LaRuIn4 (space group Pmma) by r2SCAN meta-GGA -> electric field gradient V_zz at La 7.21 ×10²¹ V/m², electric field gradient asymmetry η at the lanthanum nucleus 0.91, abs(C_Q) for La 35.9 MHz, highest nuclear quadrupole resonance frequency of lanthanum 7.01 MHz
monoclinic KYP4O12 (potassium yttrium polyphosphate) (space group P21, monoclinic) by HSE06 hybrid DFT -> theoretical bandgap 7.44 eV